Calculated properties

amorphous In-Ga-Zn oxide (In:Ga:Zn = 2:2:1), O atom (bonded to 1 In, 1 Ga and 2 Zn; 3.69 Å from the defect) at interstitial H (charge -1; as a hydroxyl; nearest metals Zn at 2.5 Å, In at 2.7 Å, Zn at 2.7 Å, In at 3.0 Å and Ga at 3.1 Å); LAK on r2SCAN geometries (remark: such values missed their lab check; a learned potential made the glass; metals trap two of the electrons, and in HSE06 such forms are almost never as stable as charge +1); oxygen-17 quadrupolar coupling C_Q: 1.89 MHz
Cl substituting for Rh at the Σ5 (310)[001] symmetric tilt grain boundary in RhAl with the CsCl structure, replacing rhodium 0.8 Å from the grain-boundary plane, one solute atom for every 0.84 nm²; r2SCAN (remark: not checked against measurements); segregation energy relative to a substitutional site in bulk RhAl (negative = favorable segregation): -2.57 eV